PBE predicts that YNbO$_{4}$ (space group No. 4) (remark: doubtful: it includes the strain energy of another functional's geometry) has a formation energy of -3.10 eV per atom.

When ZrN (Fm-3m) is measured, the formation enthalpy is -365.3 kJ/mol (298.15 K). LAK gives ZrN (space group No. 194) a formation energy of -1.50 eV per atom.

MACE-MPA-0+D3(BJ) (machine-learned potential) gives Bi$_{2}$O$_{2}$ICl (space group No. 31) a formation energy of -1.28 eV per atom.

PET-OMat-S (machine-learned potential) gives Co$_{2}$IrAl (space group No. 71) a formation energy of -0.28 eV per atom.

PBE gives LiAgGa$_{2}$Si$_{2}$ (space group No. 164) a formation energy of 0.12 eV per atom.

PET-OMat-S (machine-learned potential) gives Mn$_{2}$Fe$_{3}$Ni$_{7}$ (space group No. 69) a formation energy of -0.05 eV per atom.

PBEsol predicts that cubic antiperovskite Cu₃AgN has a formation energy of 0.19 eV per atom.

r2SCAN gives TiWCo$_{6}$ (space group No. 187) (remark: doubtful: it includes the strain energy of another functional's geometry) a formation energy of 0.01 eV per atom.

LAK gives KScZr$_{2}$O$_{6}$ (space group No. 38) a formation energy of -3.38 eV per atom.

PBEsol+D3 predicts that Tl$_{2}$Ga$_{2}$Se$_{3}$Te (space group No. 156) (remark: doubtful: it includes the strain energy of another functional's geometry) has a formation energy of -0.27 eV per atom.

revTPSS predicts that Sb$_{3}$B$_{5}$As$_{8}$ (space group No. 6) (remark: doubtful: it includes the strain energy of another functional's geometry) has a formation energy of 0.24 eV per atom.

r2SCAN gives AuScF4 (space group R-3m) a formation energy of -2.85 eV per atom.

vdW-DF predicts that TiSiO$_{4}$ (space group No. 65) has a formation energy of -3.03 eV per atom.

LDA gives AgCu3InBi (space group P-6m2) (remark: doubtful: it includes the strain energy of another functional's geometry) a formation energy of 0.30 eV per atom.

r2SCAN gives LiInTaP$_{3}$ (space group No. 40) a formation energy of -0.28 eV per atom.

PBE predicts that LuBi2O4Br (space group P4/mmm) has a formation energy of -2.03 eV per atom.